DFT results

According to r2SCAN, Cu at the Ta Σ3 (111) symmetric tilt GB with [1-10] tilt axis (bcc) (one segregated atom for every 0.76 nm² of boundary) (remark: not checked against measurements; the host has moments that may be an artifact) has a free-surface segregation energy, ΔE_seg^FS, relative to substitutional solute in bulk Ta, with the solute where cleavage leaves it (negative = segregation favored) of -1.03 eV.